[DFT (r2SCAN)] SrYb(OH)2Cl2 (P3m1, no. 156): calculated VBM–CBM gap = 0.26 eV
[r2SCAN+U] Na2MnCr2O6 (C2/m, no. 12): calculated VBM–CBM gap = 2.00 eV
[hybrid DFT (HSE06)] Al2MoO4(SeO3)2 (Pnma, no. 62): calculated VBM–CBM gap = 5.00 eV
[GW (G0W0@r2SCAN)] gallium(III) nitride (GaN): calculated VBM–CBM gap = 3.50 eV; vs experiment: band gap 3.36 eV (hexagonal, 300 K)